Simulation summary

polar orthorhombic (Pca21) ZrO2 with Sr on 3.12% of the cation sites and Nb on 6.25% of the cation sites, stress-free, one quasi-random Zr29Nb2SrO64 cell, uniform polarization reversal through the tetragonal structure
functional: r2SCAN+rVV10
remark: this method missed its lab check; real films switch at far lower fields
intrinsic coercive field from the path's steepest slope (forward): 10.1 MV/cm
intrinsic coercive field from the path's steepest slope (backward): 9.2 MV/cm

(111)-oriented TiN with one NH on every N site of the next growth layer, surface Ti atom (bonded to 3 N, and to O of the adsorbate; 0.7 Å above the adsorbate-free surface's top heavy atom) beside intact adsorbed OH, at a coverage of 1.08/nm²
functional: PBEsol ΔSCF on r2SCAN+rVV10 geometries
remark: its lab check passed, but had no case like this; an idealized termination; its calibration, in a metal, may not carry over; a bond of the surface opens
core-level Ti 2p3/2 binding energy (from the Fermi level, calibrated to one measured line): 455.62 eV

gaseous GeMe2Cl2, name: dichlorodimethylgermane
functional: G0W0@ωB97X-D3(BJ)//ωB97X-D3(BJ)
binding energy of occupied level 7 (counted from the highest, with levels of like energy grouped): 15.3 eV
binding energy of occupied level 8 (counted from the highest, with levels of like energy grouped): 17.3 eV

first intermediate in the aqueous cleavage of the Si-O bond of Si(OH)2F-OH by HF with HCl, 3 further explicit waters, etchant at 1 mol/L, its parts already together, associative path; at this point: adduct
functional: B3LYP-D4/C-PCM
Si-O distance (bond to the leaving group): 1.697 Å